First-principles data

BaSrNiMoO6 (F-43m) by PBEsol (remark: doubtful: the cell and its end members may not have kept one structure) -> excess enthalpy over a mechanical mixture of Fm-3m Ba2NiMoO6 and Fm-3m Sr2NiMoO6 5.504 meV/atom